Calculated properties

KTaO3/AgTaO3 heterostructure on SrTiO3(001) by a dielectric-dependent hybrid + spin-orbit coupling (remark: this method failed a lab check: barrier for electrons) => conduction-band edge of AgTaO3 above that of KTaO3 0.197 eV
GaAs0.0625P0.9375/GaAs0.875P0.125 heterostructure on GaAs0.875P0.125(001) by HSE06 + spin-orbit coupling => conduction-band edge of GaAs0.875P0.125 above that of GaAs0.0625P0.9375 0.025 eV, valence-band edge of GaAs0.0625P0.9375 above that of GaAs0.875P0.125 -0.237 eV, calculated band gap Eg of GaAs0.0625P0.9375 1.679 eV, calculated band gap Eg of GaAs0.875P0.125 1.466 eV
Si0.8125Ge0.1875/Si0.40625Ge0.59375 on Si(001) by HSE06 + spin-orbit coupling => conduction-band edge of Si0.40625Ge0.59375 above that of Si0.8125Ge0.1875 0.155 eV, valence-band edge of Si0.8125Ge0.1875 above that of Si0.40625Ge0.59375 -0.422 eV, calculated band gap Eg of Si0.8125Ge0.1875 0.980 eV, calculated band gap Eg of Si0.40625Ge0.59375 0.713 eV
Zn0.9375Cd0.0625Se/ZnS0.1875Se0.8125 heterostructure on ZnSe(110) by HSE06 + spin-orbit coupling => conduction-band edge of ZnS0.1875Se0.8125 above that of Zn0.9375Cd0.0625Se 0.025 eV, valence-band edge of Zn0.9375Cd0.0625Se above that of ZnS0.1875Se0.8125 0.106 eV, calculated band gap Eg of Zn0.9375Cd0.0625Se 2.235 eV, calculated band gap Eg of ZnS0.1875Se0.8125 2.366 eV
In0.4375Al0.3125Ga0.25P/In0.125Al0.875P on In0.25Ga0.75P(001) by HSE06 + spin-orbit coupling => conduction-band edge of In0.125Al0.875P above that of In0.4375Al0.3125Ga0.25P -0.323 eV, valence-band edge of In0.4375Al0.3125Ga0.25P above that of In0.125Al0.875P 0.358 eV, calculated band gap Eg of In0.4375Al0.3125Ga0.25P 2.114 eV, calculated band gap Eg of In0.125Al0.875P 2.149 eV
β-Al1.25Ga0.75O3/β-Al1.25In0.25Ga0.5O3 heterostructure on β-Al1.25Ga0.75O3(001) by a dielectric-dependent hybrid + spin-orbit coupling => conduction-band edge of β-Al1.25In0.25Ga0.5O3 above that of β-Al1.25Ga0.75O3 -0.562 eV, calculated band gap Eg of β-Al1.25Ga0.75O3 6.701 eV, calculated band gap Eg of β-Al1.25In0.25Ga0.5O3 6.085 eV
β-Al0.5Ga1.5O3/β-Al1.25In0.25Ga0.5O3 heterostructure on β-Ga2O3(010) by a dielectric-dependent hybrid + spin-orbit coupling => conduction-band edge of β-Al1.25In0.25Ga0.5O3 above that of β-Al0.5Ga1.5O3 0.278 eV, calculated band gap Eg of β-Al0.5Ga1.5O3 5.440 eV, calculated band gap Eg of β-Al1.25In0.25Ga0.5O3 5.919 eV
LaScO3/BaHf0.75Ge0.25O3 heterostructure on BaHf0.75Ge0.25O3(001) by a dielectric-dependent hybrid + spin-orbit coupling (remark: this method failed a lab check: barrier for electrons) => conduction-band edge of BaHf0.75Ge0.25O3 above that of LaScO3 -0.545 eV
In0.5Al0.5Sb/In0.9375Ga0.0625As0.375Sb0.625 heterostructure on In0.625Ga0.375Sb(001) by HSE06 + spin-orbit coupling (remark: a layer has next to no gap) => conduction-band edge of In0.9375Ga0.0625As0.375Sb0.625 above that of In0.5Al0.5Sb -0.931 eV, valence-band edge of In0.5Al0.5Sb above that of In0.9375Ga0.0625As0.375Sb0.625 -0.080 eV, calculated band gap Eg of In0.5Al0.5Sb 0.961 eV, calculated band gap Eg of In0.9375Ga0.0625As0.375Sb0.625 -0.050 eV
InP/In0.25Ga0.75As heterostructure on InP(110) by HSE06 + spin-orbit coupling => conduction-band edge of In0.25Ga0.75As above that of InP -0.332 eV, valence-band edge of InP above that of In0.25Ga0.75As -0.520 eV, calculated band gap Eg of InP 1.384 eV, calculated band gap Eg of In0.25Ga0.75As 0.532 eV
In0.1875Al0.8125As/Al0.6875Ga0.3125As heterostructure on GaAs(001) by HSE06 + spin-orbit coupling => conduction-band edge of Al0.6875Ga0.3125As above that of In0.1875Al0.8125As 0.115 eV, valence-band edge of In0.1875Al0.8125As above that of Al0.6875Ga0.3125As -0.009 eV, calculated band gap Eg of In0.1875Al0.8125As 1.848 eV, calculated band gap Eg of Al0.6875Ga0.3125As 1.954 eV
ZnTe/Cd0.375Mg0.625Se on ZnTe(001) by HSE06 + spin-orbit coupling => conduction-band edge of Cd0.375Mg0.625Se above that of ZnTe -0.766 eV, valence-band edge of ZnTe above that of Cd0.375Mg0.625Se 1.287 eV, calculated band gap Eg of ZnTe 1.989 eV, calculated band gap Eg of Cd0.375Mg0.625Se 2.510 eV
AlSb/In0.5625Ga0.4375Sb heterostructure on In0.0625Al0.9375Sb(001) by HSE06 + spin-orbit coupling => conduction-band edge of In0.5625Ga0.4375Sb above that of AlSb -0.693 eV, valence-band edge of AlSb above that of In0.5625Ga0.4375Sb -0.578 eV, calculated band gap Eg of AlSb 1.504 eV, calculated band gap Eg of In0.5625Ga0.4375Sb 0.233 eV
In0.0625Ga0.9375N/Al0.125Ga0.875N heterostructure on GaN(10−10) by HSE06 + spin-orbit coupling => conduction-band edge of Al0.125Ga0.875N above that of In0.0625Ga0.9375N 0.281 eV, calculated band gap Eg of In0.0625Ga0.9375N 2.991 eV, calculated band gap Eg of Al0.125Ga0.875N 3.418 eV
GaSb/In0.5Al0.5As0.5Sb0.5 heterostructure on GaSb(001) by HSE06 + spin-orbit coupling => conduction-band edge of In0.5Al0.5As0.5Sb0.5 above that of GaSb -0.057 eV, valence-band edge of GaSb above that of In0.5Al0.5As0.5Sb0.5 0.502 eV, calculated band gap Eg of GaSb 0.589 eV, calculated band gap Eg of In0.5Al0.5As0.5Sb0.5 1.034 eV
Al0.8125Ga0.1875As/Ge heterostructure on GaAs(110) by HSE06 + spin-orbit coupling (remark: this method failed a lab check: barrier for electrons) => conduction-band edge of Ge above that of Al0.8125Ga0.1875As -0.118 eV
PbHf0.25Ti0.75O3/Y0.5Bi0.5Al0.25Lu0.75O3 heterostructure on SrTiO3(001) by a dielectric-dependent hybrid + spin-orbit coupling (remark: this method failed a lab check: barrier for electrons) => conduction-band edge of Y0.5Bi0.5Al0.25Lu0.75O3 above that of PbHf0.25Ti0.75O3 1.744 eV
Hg0.125Cd0.6875Mg0.1875Te/Hg0.4375Cd0.5625Te heterostructure on CdTe(001) by HSE06 + spin-orbit coupling => conduction-band edge of Hg0.4375Cd0.5625Te above that of Hg0.125Cd0.6875Mg0.1875Te -0.503 eV, valence-band edge of Hg0.125Cd0.6875Mg0.1875Te above that of Hg0.4375Cd0.5625Te -0.269 eV, calculated band gap Eg of Hg0.125Cd0.6875Mg0.1875Te 1.288 eV, calculated band gap Eg of Hg0.4375Cd0.5625Te 0.516 eV
Hg0.5Zn0.375Mg0.125S/Zn0.5625Mg0.4375S heterostructure on GaAs(001) by HSE06 + spin-orbit coupling => conduction-band edge of Zn0.5625Mg0.4375S above that of Hg0.5Zn0.375Mg0.125S 1.418 eV, valence-band edge of Hg0.5Zn0.375Mg0.125S above that of Zn0.5625Mg0.4375S 0.468 eV, calculated band gap Eg of Hg0.5Zn0.375Mg0.125S 1.692 eV, calculated band gap Eg of Zn0.5625Mg0.4375S 3.578 eV
CdS0.9375Se0.0625/ZnS0.4375Te0.5625 on InP(001) by HSE06 + spin-orbit coupling => conduction-band edge of ZnS0.4375Te0.5625 above that of CdS0.9375Se0.0625 0.976 eV, valence-band edge of CdS0.9375Se0.0625 above that of ZnS0.4375Te0.5625 -1.071 eV, calculated band gap Eg of CdS0.9375Se0.0625 2.033 eV, calculated band gap Eg of ZnS0.4375Te0.5625 1.938 eV
β-AlIn0.5Ga0.5O3/β-Al0.25Ga1.75O3 heterostructure on β-Al0.25Ga1.75O3(010) by a dielectric-dependent hybrid + spin-orbit coupling => conduction-band edge of β-Al0.25Ga1.75O3 above that of β-AlIn0.5Ga0.5O3 0.236 eV, calculated band gap Eg of β-AlIn0.5Ga0.5O3 5.156 eV, calculated band gap Eg of β-Al0.25Ga1.75O3 5.310 eV
K0.5Ag0.5NbO3/CaHfO3 heterostructure on SrTiO3(001) by a dielectric-dependent hybrid + spin-orbit coupling (remark: this method failed a lab check: barrier for electrons) => conduction-band edge of CaHfO3 above that of K0.5Ag0.5NbO3 3.371 eV
Al0.6875Ga0.3125Sb/In0.125Ga0.875Sb heterostructure on In0.3125Ga0.6875Sb(001) by HSE06 + spin-orbit coupling => conduction-band edge of In0.125Ga0.875Sb above that of Al0.6875Ga0.3125Sb -0.646 eV, valence-band edge of Al0.6875Ga0.3125Sb above that of In0.125Ga0.875Sb -0.319 eV, calculated band gap Eg of Al0.6875Ga0.3125Sb 1.215 eV, calculated band gap Eg of In0.125Ga0.875Sb 0.250 eV
AlAs/Al0.3125Ga0.6875As heterostructure on GaAs(001) by HSE06 + spin-orbit coupling => conduction-band edge of Al0.3125Ga0.6875As above that of AlAs 0.154 eV, valence-band edge of AlAs above that of Al0.3125Ga0.6875As -0.407 eV, calculated band gap Eg of AlAs 1.971 eV, calculated band gap Eg of Al0.3125Ga0.6875As 1.718 eV
AlAs0.625Sb0.375/GaAs0.5Sb0.5 heterostructure on InP(001) by HSE06 + spin-orbit coupling => conduction-band edge of GaAs0.5Sb0.5 above that of AlAs0.625Sb0.375 -0.285 eV, valence-band edge of AlAs0.625Sb0.375 above that of GaAs0.5Sb0.5 -0.497 eV, calculated band gap Eg of AlAs0.625Sb0.375 1.523 eV, calculated band gap Eg of GaAs0.5Sb0.5 0.741 eV
In0.5Ga0.5As/Al0.875Ga0.125As0.375Sb0.625 on InP(001) by HSE06 + spin-orbit coupling => conduction-band edge of Al0.875Ga0.125As0.375Sb0.625 above that of In0.5Ga0.5As 0.906 eV, valence-band edge of In0.5Ga0.5As above that of Al0.875Ga0.125As0.375Sb0.625 -0.151 eV, calculated band gap Eg of In0.5Ga0.5As 0.652 eV, calculated band gap Eg of Al0.875Ga0.125As0.375Sb0.625 1.407 eV
In0.25Ga0.75As0.9375P0.0625/ZnS0.4375Se0.1875Te0.375 heterostructure on GaAs(110) by HSE06 + spin-orbit coupling (remark: this method failed a lab check: barrier for electrons) => conduction-band edge of ZnS0.4375Se0.1875Te0.375 above that of In0.25Ga0.75As0.9375P0.0625 0.461 eV
Ge/Si heterostructure on Si0.96875Ge0.03125(001) by HSE06 + spin-orbit coupling => conduction-band edge of Si above that of Ge -0.414 eV, valence-band edge of Ge above that of Si 1.044 eV, calculated band gap Eg of Ge 0.473 eV, calculated band gap Eg of Si 1.102 eV [measured: the interface of Si with Ge: conduction band offset 0.15 eV (in size, n-N heterojunction, current-voltage), valence band offset 0.21 eV (in size, capacitance-voltage)]
Al0.5Ga0.5N/Al0.6875Ga0.3125N heterostructure on GaN(0001) by HSE06 + spin-orbit coupling => conduction-band edge of Al0.6875Ga0.3125N above that of Al0.5Ga0.5N 0.252 eV, calculated band gap Eg of Al0.5Ga0.5N 4.121 eV, calculated band gap Eg of Al0.6875Ga0.3125N 4.447 eV
ZnS0.375Se0.1875Te0.4375/Zn0.8125Cd0.1875S0.75Te0.25 heterostructure on GaAs(001) by HSE06 + spin-orbit coupling => conduction-band edge of Zn0.8125Cd0.1875S0.75Te0.25 above that of ZnS0.375Se0.1875Te0.4375 -0.405 eV, valence-band edge of ZnS0.375Se0.1875Te0.4375 above that of Zn0.8125Cd0.1875S0.75Te0.25 0.340 eV, calculated band gap Eg of ZnS0.375Se0.1875Te0.4375 2.089 eV, calculated band gap Eg of Zn0.8125Cd0.1875S0.75Te0.25 2.023 eV
In0.8125Al0.1875As0.5Sb0.5/In0.4375Al0.5625As0.125Sb0.875 heterostructure on In0.125Al0.875Sb(110) by HSE06 + spin-orbit coupling => conduction-band edge of In0.4375Al0.5625As0.125Sb0.875 above that of In0.8125Al0.1875As0.5Sb0.5 0.745 eV, valence-band edge of In0.8125Al0.1875As0.5Sb0.5 above that of In0.4375Al0.5625As0.125Sb0.875 -0.081 eV, calculated band gap Eg of In0.8125Al0.1875As0.5Sb0.5 0.427 eV, calculated band gap Eg of In0.4375Al0.5625As0.125Sb0.875 1.090 eV
InAs0.4375P0.5625/InAs0.25P0.75 heterostructure on InP(001) by HSE06 + spin-orbit coupling => conduction-band edge of InAs0.25P0.75 above that of InAs0.4375P0.5625 0.084 eV, valence-band edge of InAs0.4375P0.5625 above that of InAs0.25P0.75 0.113 eV, calculated band gap Eg of InAs0.4375P0.5625 0.896 eV, calculated band gap Eg of InAs0.25P0.75 1.094 eV